Calculated properties

formula	system	theory	remark	initial-state O 1s binding-energy shift (relative to its element's mean in the defect-free film) [eV]	initial-state O 1s binding-energy shift (relative to the same atom without the defect) [eV]
amorphous InGaO_x (In/Ga = 2/1)	O atom (bonded to 3 In and 1 Ga; 3.59 Å from the defect) at an O vacancy (charge +2; the missing O was bonded to 4 In; nearest metals In at 2.2 Å, In at 2.3 Å, In at 2.3 Å, In at 2.5 Å and In at 3.6 Å)	r2SCAN	not checked against measurements; a learned potential made the glass; without the cell's charged background, about 0.2 eV higher per unit of positive charge; with the core hole its sign may differ	0.46	0.17
amorphous phase of In-Ga-Zn-O with 1:4:1 cation stoichiometry	O atom (bonded to 1 In and 2 Ga; 3.00 Å from the defect) at an O vacancy (charge +2; the missing O was bonded to 2 Ga and 1 Zn; nearest metals Ga at 2.3 Å, Zn at 2.4 Å, Ga at 2.6 Å, Ga at 3.5 Å and Ga at 3.6 Å)	r2SCAN	not checked against measurements; a learned potential made the glass; without the cell's charged background, about 0.2 eV higher per unit of positive charge; with the core hole its sign may differ	0.26	0.37
amorphous InZnO_x (In/Zn = 1/2)	O atom (bonded to 1 In and 4 Zn; 3.12 Å from the defect) at interstitial H (charge -1; as H on metal; nearest metals Zn at 1.6 Å, Zn at 1.7 Å, In at 2.8 Å, Zn at 2.8 Å and Zn at 3.3 Å)	r2SCAN	not checked against measurements; a learned potential made the glass; usually not the lowest form at this charge; without the cell's charged background, about 0.2 eV higher per unit of positive charge; with the core hole its sign may differ	0.07	-0.07
amorphous In-Ga oxide (In:Ga = 1:2)	O atom (bonded to 1 In and 2 Ga; 3.41 Å from the defect) at an O vacancy (charge 0; the missing O was bonded to 2 In and 1 Ga; nearest metals In at 1.6 Å, Ga at 1.8 Å, In at 2.7 Å, Ga at 3.0 Å and Ga at 3.3 Å)	r2SCAN	not checked against measurements; a learned potential made the glass; with the core hole its sign may differ	-0.53	-0.30
amorphous GaZnO_x (Ga/Zn = 5/1)	O atom (bonded to 2 Ga and 1 Zn; to 3 Ga and 1 Zn without the defect; 3.21 Å from the defect) at interstitial H (charge -1; as H on metal; nearest metals Zn at 1.7 Å, Ga at 1.7 Å, Ga at 2.6 Å, Ga at 2.6 Å and Ga at 3.3 Å)	r2SCAN	not checked against measurements; a learned potential made the glass; usually not the lowest form at this charge; without the cell's charged background, about 0.2 eV higher per unit of positive charge; with the core hole its sign may differ	0.15	-0.02
a-InGaZnO4 (cooling rate 3 K/ps)	O atom (bonded to 2 In and 2 Zn; 2.76 Å from the defect) at an O vacancy (charge 0; the missing O was bonded to 2 In and 2 Zn; nearest metals In at 1.9 Å, In at 1.9 Å, Zn at 2.2 Å, Zn at 2.3 Å and Ga at 3.4 Å)	r2SCAN	not checked against measurements; a learned potential made the glass; with the core hole its sign may differ	0.35	0.27
amorphous In-Zn oxide (In:Zn = 2:1)	O atom (bonded to 3 In and 1 Zn; 3.63 Å from the defect) at an O vacancy (charge +2; the missing O was bonded to 4 In; nearest metals In at 2.4 Å, In at 2.4 Å, In at 2.7 Å, In at 2.9 Å and Zn at 3.6 Å)	r2SCAN	not checked against measurements; a learned potential made the glass; without the cell's charged background, about 0.2 eV higher per unit of positive charge; with the core hole its sign may differ	0.43	0.22
amorphous GaZnO_x (Ga/Zn = 1/1)	O atom (bonded to 1 Ga and 2 Zn; 3.93 Å from the defect) at an O vacancy (charge +2; the missing O was bonded to 2 Ga and 1 Zn; nearest metals Ga at 2.0 Å, Ga at 2.1 Å, Zn at 2.1 Å, Ga at 2.2 Å and Ga at 3.2 Å)	r2SCAN	not checked against measurements; a learned potential made the glass; includes a lasting rearrangement of the glass; without the cell's charged background, about 0.2 eV higher per unit of positive charge; with the core hole its sign may differ	-0.07	0.30